formula, system, theory, remark, result
"dimerized Si(100) (2×1) fully covered by OH/H pairs, one per dimer, with the OH groups in line along one side of the row", "C atom (in C5H9N2, which has no bond to the surface; bonded to 3 H and N; C-N 1.45 Å) of reacted 1,3-dimethylimidazol-2-ylidene (turned into C5H9N2 (with H from the slab, with no bond to the surface)), adsorbed at an areal density of 0.85/nm²", r²SCAN on r²SCAN+rVV10 geometries, other products may be lower, "atoms-in-molecules (AIM) charge on C in the ground state 0.31 e; QTAIM charge of C in the presence of the core hole, including the hole's charge -0.78 e; adsorbate's uptake of Bader electrons in response to core ionisation (overstates the charge transfer) 0.09"
clean Ru(0001), "reaction HfCp(NMe2)3 → C11H22HfN3* + H* (by C-H scission; HfCp(NMe2)3 = (cyclopentadienyl)tris(dimethylamido)hafnium) at a full inhibitor layer of butanoic acid (bound by nPrCOOH → C4H7O2* + ½ H2; 6.3 per nm²), less one molecule per cell,, in-plane cell area 1.57 nm², pressure of the gas 10 Pa", transition-state theory on r²SCAN+rVV10, "not checked against measurements; from a constrained structure, not a true saddle; with estimated vibrations", "activation energy for reaction out of the adsorbed state from the Arrhenius equation at 250 °C 4.81 eV; log₁₀ of the Arrhenius prefactor for the surface reaction starting from the adsorbed state, in s⁻¹, at 250 °C 8.4; log10 of the first-order rate constant for reaction of the adsorbed species, in s⁻¹, at 250 °C -38.0; log10 of the reaction probability at 250 °C -51.8"